{"compound": "hexagonal RaIn2P2", "space_group": "No. 194", "system": "neutral indium interstitial, 30-atom simulation cell", "method": "HSEsol", "computed occupied-unoccupied gap [eV]": 0.000}